Simulation summary

| formula | symmetry | method | result |
|---|---|---|---|
| Al8C3N4 | R-3m | DFT-PBE | formation energy -0.67 eV per atom |
| CsCoS2 | Immm | r²SCAN+rVV10 | mass density 3.86 g cm⁻³; energy above the convex hull of competing phases 15 meV/atom; cohesive energy (E_coh) 3.84 eV per atom |